{"compound": "Chevrel phase Mo6CaS8", "method": "GFN1-xTB (tight binding)", "density of states within about 0.4 eV of the Fermi energy [states/eV per atom]": 0.559}
{"compound": "PdNi4", "space_group": "R-3m", "system": "spins ferromagnetic", "method": "DFT (PBEsol)", "calculated band-gap energy [eV]": 0.00}
{"compound": "Se1 Sn1 Te1", "system": "atomically thin sheet, at the lattice parameters of MoSeTe", "method": "DFT (PBE)", "remark": "without LO-TO splitting", "highest optical phonon frequency at Γ [cm-1]": 179}
{"compound": "Nb1 O6 Si1 Zr1", "space_group": "P3m1", "method": "MACE-MPA-0 (machine-learned potential)", "E_form [eV atom⁻¹]": -2.55}